Crystal & Space group & Method & Remark & Pugh's ratio B/G & Longitudinal speed of sound [km/s] & v$_{t}$ [km/s] & v$_{m}$ [km/s] & Debye characteristic temperature [K] & Lower limit of lattice thermal conductivity [W m-1 K-1] \\
\hline
monoclinic ferric arsenate & - & r²SCAN+U & - & 2.02 & 5.63 & 3.07 & 3.43 & 439 & 1.2 \\
tetragonal Y$_{4}$ZrSb$_{5}$ & I4/m & r²SCAN+rVV10 & metallic, and in good metals electrons carry most of the heat & 1.65 & 4.60 & 2.66 & 2.95 & 288 & 0.59 \\